crystal	system	method	remark	ET,vert(+2→+1) − EV(InAs) [eV]	reorganization energy in the final charge state, q = +2 → +1 [eV]	offset ΔQ of the potential energy minima in the configuration coordinate diagram, +2/+1 [amu^½ Å]
near-interface arsenic vacancy in the HfO2/In-terminated InAs(001) stack	d = 1.9 Å from interface 1 on the InAs side, upper InAs (001) face with cation termination contacting HfO2, 4×In coordination	HSE	one site in one model; a metastable level; not converged with the cell's size; this method missed its lab check; includes rebonding	0.70	0.70	13.6